formula; system; functional; remark; reaction enthalpy at 298 K [eV]
the reaction Sc(acac)3(g) + SiH3CH3(g) → ScSi(s) + 9/4 CH3C(O)CHCCH2(g) + 15/4 CO(g) + 19/4 H2(g) + CH4(g); acac: acetylacetonate; ωB97M-V with measured sublimation enthalpies and rev-vdW-DF2's formation energy of the solid; this method missed its lab check; 12.63